DFT results

| crystal | space group | system | theory | remark | result |
|---|---|---|---|---|---|
| Ti4In | - | slab model of the (010) surface, thickness ≈ 8 Å, indexed as {001} in the underlying tetragonal cell | HSE12 | doubtful: the cells may be in different spin or electronic states, so their differences needn't come from the stated change | density of electronic states g(E) within roughly 0.2 eV on either side of the Fermi level 0.775 states/eV per atom |
| NiCu2Al2 | Cm | (010) surface, 3.5 Å film | optB86b-vdW | doubtful | density of electronic states g(E) within roughly 0.2 eV on either side of the Fermi level 0.358 states/eV per atom |
| PdAuAl4 | - | slab model of the (101) surface, approx. thickness: 14 Å, orientation: {111} (parent cubic basis) | optB86b-vdW | doubtful | density of electronic states g(E) within roughly 0.2 eV on either side of the Fermi level 0.431 states/eV per atom |
| tetragonal SrCuAsF(100) surface | P4/nmm, no. 129 | 10.2 Å slab | r2SCAN | - | density of electronic states g(E) within roughly 0.2 eV on either side of the Fermi level 0.299 states/eV per atom |
| tetragonal BaAuNiSn2 | P4/nmm, no. 129 | - | PBEsol | doubtful | density of electronic states g(E) within roughly 0.2 eV on either side of the Fermi level 0.514 states/eV per atom |
| Ca2Sn2AsP | - | slab model of the (110) surface, approx. thickness 12 Å, Ba instead of the outermost Ca | LDA | - | density of electronic states g(E) within roughly 0.2 eV on either side of the Fermi level 0.271 states/eV per atom |
| trigonal Ca2Cu4SiGe(10-10) surface | P-3m1, no. 164 | 3.5 Å slab | PBEsol | - | density of electronic states g(E) within roughly 0.2 eV on either side of the Fermi level 0.470 states/eV per atom |
| orthorhombic Nb2Ni2GeSi(110) surface | Pmc21, no. 26 | 9.8 Å slab | vdW-DF-cx | - | density of electronic states g(E) within roughly 0.2 eV on either side of the Fermi level 0.767 states/eV per atom |
| TiAu2Zn2 | Cmcm | (001) surface, 4.3 Å film | HSE06 | - | density of electronic states g(E) within roughly 0.2 eV on either side of the Fermi level 0.389 states/eV per atom |
| DyAl | - | slab model of the (110) surface, film thickness ~10 Å | PBEsol | - | density of electronic states g(E) within roughly 0.2 eV on either side of the Fermi level 3.755 states/eV per atom; spin polarization ratio near the Fermi energy -87.69 %; highest spin moment of any atom 4.688 μ_B |
| orthorhombic NbRhNi | Amm2, no. 38 | - | LDA | - | density of electronic states g(E) within roughly 0.2 eV on either side of the Fermi level 0.616 states/eV per atom |
| tetragonal ScRhAu2 | I-4m2, no. 119 | - | PBEsol | - | density of electronic states g(E) within roughly 0.2 eV on either side of the Fermi level 0.427 states/eV per atom; average Fermi velocity 4.797 10⁵ m/s; modulus of rigidity (Hill average) 64.76 GPa; Young's modulus E in the Hill approximation 172.5 GPa; single-crystal elastic constant C11 219.9 GPa; single-crystal elastic constant C12 147.1 GPa |
| gamma-LiFeO2 | I41/amd | (001) surface, 4.1 Å film | r2SCAN | - | density of electronic states g(E) within roughly 0.2 eV on either side of the Fermi level 0.187 states/eV per atom; spin polarization ratio near the Fermi energy -30.89 %; highest spin moment of any atom 3.947 μ_B |
| trigonal potassium hexachloroniobate(IV) (K2NbCl6) | P-3m1, no. 164 | (10-10) slab, 11.9 Å slab | HISS+SOC | - | density of electronic states g(E) within roughly 0.2 eV on either side of the Fermi level 0.571 states/eV per atom |
| Y3Ni2Si2 | Immm | (010) surface, 8.1 Å film | HSE06 | - | density of electronic states g(E) within roughly 0.2 eV on either side of the Fermi level 0.562 states/eV per atom |
| La6Ru2Zn | C2/m | - | r2SCAN | - | density of electronic states g(E) within roughly 0.2 eV on either side of the Fermi level 0.952 states/eV per atom |